Simulation summary

beta-silicon nitride in P63/m, S substituting for N, C_3h geometry, charge q = +1
functional: PBEsol at r²SCAN's lattice
mean distance from S to 3 Si neighbours (for the defect's S): 2.097 Å

silicon, Sb–S complex (Sb_Si–S_Si), defect charge 0, point group C3v
functional: HSE06 at r²SCAN's lattice
mean distance from S to 3 Si neighbours (for the defect's S, 64-site cell): 2.314 Å